Simulation summary

When TaN (tantalum nitride) in I4₁md (-2% biaxial strain in the (001) plane) is calculated with SevenNet-0+D3(BJ) (machine-learned potential), the total energy per atom referenced to zero strain is 18.78 meV/atom and the half-trace of the in-plane stress tensor (compression negative) is -14.06 GPa.
When Fe₂S₃ (iron(III) sulfide) in R3̄c (-3% uniaxial strain along [0001]) is calculated with r²SCAN, the total energy per atom referenced to zero strain is 6.448 meV/atom and the uniaxial stress σ (positive in tension) is -5.288 GPa.
When MgCd₂PAs in P3m1 (+3.6% uniaxial strain along [11-20]) is calculated with SCAN, the total energy per atom referenced to zero strain is 4.113 meV/atom and the uniaxial stress σ (positive in tension) is 1.823 GPa.
When Al4PAs3 in Amm2 (-2.4% biaxial strain in the (001) plane, other dimensions held) is calculated with GGA-PBEsol, the total energy per atom referenced to zero strain is 14.47 meV/atom and the half-trace of the in-plane stress tensor (compression negative) is -4.512 GPa.
When Mn₆AuGaC₂ in P4/mmm (+1% biaxial strain in the (100) plane) is calculated with PW91 (remark: doubtful: it includes the strain energy of another functional's geometry), the total energy per atom referenced to zero strain is 1.218 meV/atom.
When hexagonal boron nitride (+1.6% uniaxial strain along [1-100]) is calculated with rev-vdW-DF2, the total energy per atom referenced to zero strain is 5.740 meV/atom and the uniaxial stress σ (positive in tension) is 13.03 GPa.
When 4H-SiC in P63mc (+1.5% biaxial strain in the (0001) plane) is calculated with SevenNet-0 (machine-learned potential), the total energy per atom referenced to zero strain is 6.903 meV/atom and the half-trace of the in-plane stress tensor (compression negative) is 6.856 GPa.
We ran PET-OMAD-S+D3(BJ) (machine-learned potential) on ordered In₀.₅Al₀.₅P₀.₅As₀.₅ in R3m (+1% biaxial strain in the (0001) plane) and found that its total energy per atom referenced to zero strain is 2.177 meV/atom and its half-trace of the in-plane stress tensor (compression negative) is 1.413 GPa.
We ran SevenNet-l3i5+D3(BJ) (machine-learned potential) on MgSnO₂ in Imma (+0.5% uniaxial strain along [010]) and found that its total energy per atom referenced to zero strain is 0.228 meV/atom and its uniaxial stress σ (positive in tension) is 0.881 GPa.
We ran GGA-PBEsol on ordered Sc₀.₁₂₅Al₀.₈₇₅N in Cm (+1.5% shear strain between [100] and [001]) and found that its total energy per atom referenced to zero strain is 0.786 meV/atom and its shear stress σ_s is 1.548 GPa.
When Ag₂Cu₂Al in R3m (+2.4% uniaxial strain along [0001]) is calculated with GGA-PBE, the total energy per atom referenced to zero strain is 3.094 meV/atom and the uniaxial stress σ (positive in tension) is 2.730 GPa.
We ran PET-OMat-S (machine-learned potential) on ordered Na₀.₅Li₀.₅Mn₂S₄ in F4̄3m (-0.5% biaxial strain in the (110) plane) and found that its total energy per atom referenced to zero strain is 0.160 meV/atom and its half-trace of the in-plane stress tensor (compression negative) is -0.246 GPa.
When Cd₃PSb in Pmm2 (-0.5% biaxial strain in the (001) plane) is calculated with PET-OMat-S (machine-learned potential), the total energy per atom referenced to zero strain is 0.270 meV/atom and the half-trace of the in-plane stress tensor (compression negative) is -0.312 GPa.
When delta-MoN in P63mc (-1% biaxial strain in the (0001) plane) is calculated with GGA-PBE, the total energy per atom referenced to zero strain is 4.181 meV/atom and the half-trace of the in-plane stress tensor (compression negative) is -6.234 GPa.
When Ga4TeSe2S in P3m1 (-3.6% biaxial strain in the (0001) plane) is calculated with PET-MAD-S 1.6+D3(BJ) (machine-learned potential), the total energy per atom referenced to zero strain is 25.58 meV/atom and the half-trace of the in-plane stress tensor (compression negative) is -4.814 GPa.
We ran GGA-PBEsol on ordered Ge₀.₂Si₀.₈ in R3m (-1.5% uniaxial strain along [11-20]) and found that its total energy per atom referenced to zero strain is 2.267 meV/atom and its uniaxial stress σ (positive in tension) is -2.359 GPa.
When orthorhombic magnesium silicon nitride in Pna2₁ (-2% uniaxial strain along [100]) is calculated with PET-OMat-S (machine-learned potential), the total energy per atom referenced to zero strain is 3.208 meV/atom and the uniaxial stress σ (positive in tension) is -4.679 GPa.
When hcp Ru in P63/mmc (-1% biaxial strain in the (0001) plane) is calculated with PET-OMat-S (machine-learned potential), the total energy per atom referenced to zero strain is 5.540 meV/atom and the half-trace of the in-plane stress tensor (compression negative) is -6.515 GPa.
We ran SevenNet-0 (machine-learned potential) on FeCo3PdNi3 in P-4m2 (-2.4% uniaxial strain along [001]) and found that its total energy per atom referenced to zero strain is 1.679 meV/atom and its uniaxial stress σ (positive in tension) is -1.836 GPa.
We ran MACE-MPA-0 (machine-learned potential) on Co₃Ni₂Si₁₀ in C2/m (+6.75% shear strain between [100] and [010]) and found that its total energy per atom referenced to zero strain is 9.302 meV/atom and its shear stress σ_s is 3.395 GPa.
When MnFePdNi₅ in P4/mmm (+0.8% biaxial strain in the (100) plane) is calculated with MACE-MPA-0 (machine-learned potential), the total energy per atom referenced to zero strain is 1.200 meV/atom and the half-trace of the in-plane stress tensor (compression negative) is 1.972 GPa.
We ran optB88-vdW on rutile SnO2 in P42/mnm (+1.6% uniaxial strain along [001]) and found that its total energy per atom referenced to zero strain is 2.522 meV/atom and its uniaxial stress σ (positive in tension) is 3.845 GPa.
When Mo₂Ru₂CP₃ in P3m1 (+0.75% biaxial strain in the (0001) plane) is calculated with PET-MAD-S 1.6 (machine-learned potential), the total energy per atom referenced to zero strain is 1.433 meV/atom and the half-trace of the in-plane stress tensor (compression negative) is 2.194 GPa.
We ran SevenNet-l3i5+D3(BJ) (machine-learned potential) on In4Ga3As7 in R3m (-2% biaxial strain in the (0001) plane) and found that its total energy per atom referenced to zero strain is 6.930 meV/atom and its half-trace of the in-plane stress tensor (compression negative) is -2.157 GPa.
When Ga₂O₃ (gallium oxide) in R3̄ (-2.4% uniaxial strain along [0001]) is calculated with GFN1-xTB (tight binding), the total energy per atom referenced to zero strain is 2.897 meV/atom and the uniaxial stress σ (positive in tension) is -3.589 GPa.
We ran PET-OMAD-S (machine-learned potential) on ordered W₀.₅Mo₀.₅Ru₃ in P6̄m2 (+1% uniaxial strain along [0001]) and found that its total energy per atom referenced to zero strain is 2.049 meV/atom and its uniaxial stress σ (positive in tension) is 4.721 GPa.
We ran PBEsol+U on antiferrodistortive strontium titanate (+2% uniaxial strain along [001]) and found that its total energy per atom referenced to zero strain is 3.750 meV/atom and its uniaxial stress σ (positive in tension) is 5.028 GPa.
We ran PBEsol+U on ordered Cd₀.₅Zn₀.₅S₀.₅Se₀.₅ in R3m (+1% biaxial strain in the (0001) plane) and found that its total energy per atom referenced to zero strain is 1.402 meV/atom and its half-trace of the in-plane stress tensor (compression negative) is 0.981 GPa.
We ran GGA-PBE on Bi₇Sb in R3m (-1% uniaxial strain along [0001]) and found that its total energy per atom referenced to zero strain is 0.277 meV/atom and its uniaxial stress σ (positive in tension) is -0.241 GPa.
We ran GGA-PBE on a 2D sheet of MoO₃ (molybdenum trioxide) (-0.8% biaxial strain in its plane) and found that its total energy per atom referenced to zero strain is 1.203 meV/atom and its mean in-plane stress (σ_xx + σ_yy)/2 (negative in compression) is -1.114 N/m.
When cuprite cuprous oxide (+2.4% biaxial strain in the (001) plane, other dimensions held) is calculated with GGA-PBEsol, the total energy per atom referenced to zero strain is 9.327 meV/atom.
When In₃AsSb₂ in I4/mmm (-1.5% biaxial strain in the (001) plane) is calculated with GGA-PBE, the total energy per atom referenced to zero strain is 5.315 meV/atom and the half-trace of the in-plane stress tensor (compression negative) is -1.979 GPa.